According to HSE06, oxygen vacancy with incorporated sulfur near the interface between amorphous Al2O3 and the amorphous InGaZnO4 beneath it (1.5 Å deep in a-InGaZnO4, measured from interface 1) (remark: one site in one model) has a net spin moment, q = 0 of 0.00 μ_B, a shortest bond length of the S atom, to Ga, charge state 0 of 2.253 Å and an IAO charge on the sulfur atom (q = 0) of -0.35 e.
According to r2SCAN+rVV10, tricarbonyl(1,3-cyclohexadiene)ruthenium adsorbed on dried amorphous SiO2, with strained, exposed Si and 1.4 free OH per nm² (coverage 0.69 per nm², intact) (remark: one small patch, and a learned potential made the glass; the surface is metastable, as it has a lower form) has a surface distortion energy of 0.07 eV, an energy cost of distorting the adsorbate from its free geometry to its adsorbed geometry of 0.02 eV, an interaction energy of the deformed adsorbate and surface of -0.86 eV and a nonlocal dispersion contribution to the adsorption energy of -0.51 eV.
At the r2SCAN+rVV10 level, a single Ir adatom at a densely packed step edge of W(110) (remark: this method missed its lab check on barriers; the program warned about an electronic state; the slab's magnetism may be an artefact) shows an E_a for step descent by exchange (initial state at the upper step edge) of 1.498 eV and an E_ES (exchange), descent saddle relative to terrace saddle of 0.760 eV.
According to r2SCAN+rVV10, vacancy-compensated antipolar Pbca-HfO2 (12.5 cation% Y, 6.25 cation% Si, 3.12% of O sites vacant) (fully relaxed, single Hf26Y4Si2O62 SQS) (remark: not checked against measurements; the polar phase is strongly distorted) has an E − E_Pca2_1 of -2.8 meV per formula unit.